DFT results

Crystal & Space group & Case & Method & Result \\
\hline
PtIrGeSi & Pm, #6 & (010)-plane biaxial strain: +1.5% & rev-vdW-DF2 & density of electronic states g(E) within roughly 0.2 eV on either side of the Fermi level 0.189 states/eV per atom; E(ε) − E(0) 6.140 meV/atom; average in-plane stress (σ$_{xx}$ + σ$_{yy}$)/2 (tensile > 0) 4.067 GPa \\
V$_3$NbMn$_2$ & P4/mmm, #123 & - & SevenNet-l3i5 (machine-learned potential) & second-order elastic constant C$_{44}$ 59.91 GPa; isotropic Poisson ratio (VRH) 0.380; polycrystalline longitudinal elastic wave velocity v$_l$ 5.878 km/s; transverse sound velocity v$_t$ of the polycrystalline aggregate 2.583 km/s; Θ$_D$ (elastic) 366.6 K \\
Si3ZrO8 & P-42m & - & GW (G₀W₀@HSE06) & computed direct band gap 6.850 eV \\
aluminum monoxide (AlO) & Imm2, #44 & at the lattice parameters of GaO & HSE12s & computed direct band gap 3.595 eV; directionally averaged hole effective mass (harmonic mean) 1.401 m_e \\